First-principles data

With HSE06, we obtain for a neutral Zn-on-Ni antisite in ScNiZn3 in Pm-3m (30-atom cell, from the pure elements) (remark: doubtful: it includes the strain energy of another functional's geometry) a formation enthalpy of 0.3 eV. With r²SCAN+D3(BJ), we obtain for a neutral Si vacancy in K2SiAs2 in Ibam (30-atom cell, from the pure elements) (remark: doubtful: it includes the strain energy of another functional's geometry) a formation enthalpy of 3.1 eV. With r²SCAN+SOC, we obtain for a neutral Se vacancy (site 2 of 3) in LaY4Se5 in R-3m (30-atom cell, from the pure elements) (remark: doubtful: it includes the strain energy of another functional's geometry) a formation enthalpy of 4.3 eV. With SG4, we obtain for a neutral gold-on-zirconium antisite defect (Au_Zr) (14-fold site) in AuZr3C in Cmcm (relative to the pure elements, supercell of 30 atoms) (remark: doubtful: it includes the strain energy of another functional's geometry) a formation enthalpy of 2.3 eV. Calculations on a neutral yttrium-on-magnesium antisite defect (Y_Mg) in Pd4Y3Mg in P4/mmm (relative to the pure elements, supercell of 32 atoms) with HSE06 (remark: doubtful: it includes the strain energy of another functional's geometry) yield a formation enthalpy of -0.4 eV. Calculations on a neutral zinc-on-indium antisite defect (Zn_In) in InZnRhZr in F-43m (relative to the pure elements, supercell of 32 atoms) with SevenNet-0 (machine-learned potential) yield a formation enthalpy of 0.0 eV. With OFR2, we obtain for a neutral vacancy on the scandium sublattice (V_Sc) in CoIrScB2 in I-4m2 (relative to the pure elements, supercell of 25 atoms) (remark: doubtful: it includes the strain energy of another functional's geometry) a formation enthalpy of 4.3 eV. With HSE06, we obtain for a neutral nitrogen interstitial (N_i) in MoHf2N3 in P-6m2 (relative to the pure elements, supercell of 48 atoms) (remark: doubtful: it includes the strain energy of another functional's geometry) a formation enthalpy of 1.6 eV.